Calculated properties

With HSE12s, we obtain for hexagonal Ti5Ta (space group P-62m, #189) (-2.4% uniaxial strain along [0001]) a calculated electronic band gap of 0.00 eV.